DFT results

[DFT (PBEsol)] α-cristobalite SiO₂(101) slab bearing 4.9 single silanols (≡Si-OH) per square nanometer of surface, band of the Si-O stretch of OH bonded to Si (mixed with the bend of OH bonded to Si; motion of the slab's own bonds; the lower in wavenumber of 2 such; 2 modes per cell) at the reacting site before the step O-SiMe3* + SiH(NMe2)3 → O-SiH(NMe2)2* + SiMe3(NMe2) (earlier: SiMe3(NMe2) binds at O-H and loses NMe2 as HNMe2), 1.6 nm² surface cell: mean length of the bonds involved in the stretch = 1.643 Å
[r2SCAN+rVV10] hydroxylated monoclinic HfO₂(1̄11) slab carrying 2.3 bridging and 2.3 terminal OH groups per square nanometer, band of the skeletal bend at C bonded to three C and Ru (2 modes per cell) at the reacting site after the step O-H* + Ru(EtCp)(dmpd) → O-Ru(EtCp)* + Hdmpd (dmpd = 2,4-dimethylpentadienyl), 1.3 nm² surface cell (remark: such values missed their lab check in r2SCAN+rVV10; the product may have lower forms): lowest harmonic frequency in the band = 605 1/cm, harmonic wavenumber of the highest mode in the band = 628 1/cm
[r2SCAN+rVV10 with HSE06 band edges] zinc-blende cadmium telluride, Fᵢ (remark: a lower state may be missing; a further charge may be stable): highest stable charge q = 1 e, lower limit of the stable charge states = -1 e
[optB88-vdW//rev-vdW-DF2] the reaction AlH3(N(CH3)3)* → AlH3* + N(CH3)3* on Al/Sc-terminated Al3Sc(111) precovered with 2.5 acac per nm², 2.03 nm² cell, acac: acetylacetonate (remark: the same calculation in rev-vdW-DF2 missed its lab check on clean surfaces' barriers; it may split as it lands; the barrier may be too high, as the path starts above the reactants' lowest state): forward activation barrier from the adsorbed reactant = 1.35 eV
[hybrid DFT (HSE06)] interstitially incorporated C close to where the SiO₂ film meets the 4H-SiC(112̄0) substrate, 0.7 Å deep in the 4H-SiC at interface 2, +2 charge state bonded to 1 C + 3 Si, -2 charge state bonded to 1 C + 3 Si (remark: one site in one model; shallow levels aren't counted; includes a wider rearrangement of the stack; the defect moves or rebonds away from this site; its depth differs with its charge): stable charge state q at EF = EV (4H-SiC) = 2 e, equilibrium charge state at EF = EC in 4H-SiC = -2 e
[BEEF-vdW on rescaled rev-vdW-DF2 geometries] single Zr-for-Ta substitution 4.2 Å under the terminating Si plane of TaSi₂(101̄2) (remark: the same calculation in rev-vdW-DF2 missed its lab check on pure metals): E_sub (Zr replacing Ta, solid Zr and Ta as references) = -0.02 eV
[DD-r2SCAN] B1 magnesium oxide, Li_Mg–N_O center, energetically preferred configuration in each charge state (remark: not checked against measurements): (-/0) CTL above the VBM = 2.81 eV, pressure coefficient of ε(0/-1) − EV = 3 meV/GPa, pressure coefficient of the depth of the (0/-1) charge transition level below the conduction band edge = 61 meV/GPa
[hybrid DFT (HSE06)] zinc-blende gallium phosphide, Ga_P, net spin moment: 1 μB for charge -1, 0 μB for charge -2: (2-/-) CTL above the VBM = 1.22 eV, (2-/-) CTL below the CBM = 1.04 eV
[DFT (r2SCAN)] ZnO (P63mc) with V on 6.25% of the Zn sites (2.6×10²¹ cm⁻³), periodic array of neutral dopants, at the undoped r2SCAN lattice, no spin-orbit coupling (remark: the same calculation in HSE06 missed its lab check; the Fermi level is uncertain): EF − E_VBM = 2.909 eV, energy upshift ΔE of the fundamental absorption edge = 1.896 eV
[TASK] O_i near the a-HfO₂/a-InGa₃Zn₂O₈ interface, 0.2 Å into amorphous InGa₃Zn₂O₈ from interface 1, bonded to 1 Hf + 1 O + 1 Zn at charge 0 and to 1 Hf + 1 In + 1 Zn at charge -2 (remark: one site in one model; a metastable level in HSE06; not converged with the cell's size; the same calculation in HSE06 missed its lab check): Fermi level above the amorphous InGa₃Zn₂O₈ VBM at which charge states 0 and -1 have equal formation energy = 1.14 eV
[DFT (r2SCAN)] amorphous Ga-Zn oxide (Ga:Zn = 1:1), O atom (bonded to 2 Ga and 2 Zn; to 2 Ga and 1 Zn without the defect; 3.68 Å from the defect) at interstitial H (charge -1; as a hydroxyl; nearest metals Zn at 2.3 Å, Zn at 2.4 Å, Ga at 2.6 Å, Zn at 2.9 Å and Ga at 2.9 Å) (remark: not checked against measurements; a learned potential made the glass; metals trap two of the electrons; includes a lasting rearrangement of the glass; without the cell's charged background, about 0.2 eV higher per unit of positive charge; with the core hole its sign may differ): initial-state O 1s core-level shift (CLS) from the mean O binding energy in the defect-free film = 0.19 eV, O 1s BE shift (initial state only, same atom, defective minus pristine) = 0.38 eV
[DFT (r2SCAN)] F/Mo(100) at a coverage of 15.2 atoms/nm², recoil ejection of F from the surface, outermost surface F, 2-fold coordinated to Mo, kicked straight out along the normal, lateral cell area 0.79 nm², 0 K (remark: this method missed its lab check on differences between elements' cohesive energies): unrelaxed binding energy of F (cost of removal as a neutral atom, all atoms fixed) = 4.69 eV
[HSE06 on r2SCAN geometries] amorphous oxide of Ga and Zn in the atomic ratio 1:5, Zn atom (bonded to 4 O; 3.61 Å from the defect) at an O vacancy (charge +2; the missing O was bonded to 1 Ga and 2 Zn; nearest metals Zn at 2.2 Å, Zn at 2.3 Å, Ga at 2.7 Å, Ga at 3.1 Å and Zn at 3.3 Å) (remark: such values missed their lab check; a learned potential made the glass; includes a lasting rearrangement of the glass): nuclear quadrupole coupling constant C_Q of ⁶⁷Zn = 26.6 MHz
[rev-vdW-DF2//r2SCAN+rVV10] H-covered Rh(100) at a coverage of 10.5 H atoms/nm², starting from the clean surface, reaction 1/2 H2(g) → H(surface), 1.15 nm² supercell (remark: r2SCAN+rVV10 missed its lab check; r2SCAN+rVV10's magnetism here may be an artefact): mean ΔE_rxn from zero up to this coverage = -0.50 eV, average reaction energy from 7.0 per nm² to this coverage = -0.48 eV
[DFT (r2SCAN)] Al3Hf (space group I4/mmm), free-standing 0.94 nm diameter [001] nanowire, D022 structure, 36 atoms per repeat, as Al27Hf9, 300 K, current along the wire (remark: not checked against measurements; partly reconstructed from the ideal cut; a lower structure may have been missed; very sensitive to the Fermi level): ballistic conductance Gb = 2.01 G₀, Sharvin conductance per unit area = 0.226 ×10¹⁵ S/m², ratio of ballistic conductance per cross-sectional area to that of the bulk = 0.477, conductivity relative to bulk at the same constant relaxation time = 0.136
[r2SCAN ΔSCF] cubic indium phosphide (space group F4̄3m, no. 216), C_P–P_In center, charge +1, atom: C with 1 P at 1.78 Å and 3 In at 2.36 Å, part of the defect (remark: such values missed their lab check; one k-point can split like atoms by about 0.3 eV): C 1s BE shift referenced to the carbon-on-phosphorus defect with charge -1 = 1.34 eV, initial-state contribution to the C 1s core-level shift relative to substitutional C on the P site in charge state -1 = 1.22 eV, C 1s XPS shift due to final-state effects (referenced to carbon substituting for phosphorus in the -1 charge state) = 0.12 eV
[r2SCAN on r2SCAN+rVV10 geometries] amorphous TeO2, reaction Te-O + NH3 → Te-NH2 + H-O of one molecule with one Te-O bond, at one 2.03 Å bond picked as typical, with the attacked Te bonded to 4 O, and the leaving O to 2 Te at an angle of 123° to the bond (remark: the same calculation in r2SCAN+rVV10 missed its lab check on reaction energies; a learned potential made the glass; other bonds change too; the attacked bond doesn't fully break; the search may have missed a lower form): energy of the product minus that of the free molecule plus the empty glass = 1.97 eV
[rev-vdW-DF2] Ta(NtBu)(NEt2)3 adsorbed on bare Pt(111), molecularly adsorbed at 0.60 per nm²: minimum Ta-Pt distance between adsorbate Ta and surface Pt = 2.79 Å
[r2SCAN on HSE06 geometries] hexagonal gallium nitride, Sn_Ga–Hᵢ center, charge +1, spin 1/2, about Cs symmetry, nucleus: Sn with 3 N at 2.07 to 2.08 Å, part of the defect and with the most spin (remark: this charge is never the stable one): site spin magnetisation (Voronoi-cell integration) = 0.386 electrons
[r2SCAN molecular dynamics] O/Al(111) at a coverage of 21.8 atoms/nm², recoil ejection of O from the surface, outermost surface O, 3-fold coordinated to Al, kicked straight out along the normal, lateral cell area 0.83 nm², 0 K (remark: not checked against measurements): estimated outward kinetic energy of the ejected O atom after a recoil of 12.09 eV = 0.27 eV, estimated outward kinetic energy of the ejected O atom after a recoil of 13.69 eV = 2.39 eV
[DFT (LDA)] wurtzite ZnO with Na on 8.33% of the cation sites and Sc on 8.33% of the cation sites, stress-free, one quasi-random Zn40Na4Sc4O48 cell (remark: not checked against measurements): square of the thickness-mode electromechanical coupling factor kt = 11.1 %
[r2SCAN+rVV10] monolayer WS2 on a polar monolayer of α-In2Se3, √7×√7 on 2×2 cells, rotated by 19°, the polar layer strained to fit, as the polar layer's dipole switches from away from WS2 to toward it (remark: not checked against measurements): area-normalized energy change = 0.97 meV/Å^2, change in the electrostatic potential step ΔV (vacuum above minus vacuum below) = 2.371 V, change in the WS₂ conduction band edge measured from the polar layer's conduction band edge = -1.067 eV, change in the atom-averaged electrostatic potential difference V(WS₂) − V(polar layer) = 1.118 V
[HISS + one-dimensional multiphonon theory with HSE06 coupling] bixbyite indium oxide, Hg_In, at the In site with 6 O neighbors (average distance 2.19 Å), spin moment 1 μB in the 0 charge state and 0 μB in the -1 charge state (remark: the host also self-traps holes; from an extrapolated curve; other routes probably dominate; such values missed their lab check badly, and real capture can be far faster): direct multiphonon hole capture cross-section at room temperature, charge state -1 = 4.4e-17 cm²
[DFT (r2SCAN)] orthorhombic lead zirconate (PbZrO₃) (space group Pbam, no. 55), Agᵢ: silver Bader net charge at a total defect charge of +3 = 1.00 e, silver Bader net charge at a total defect charge of +1 = 0.42 e, silver Bader net charge at a total defect charge of -1 = -0.25 e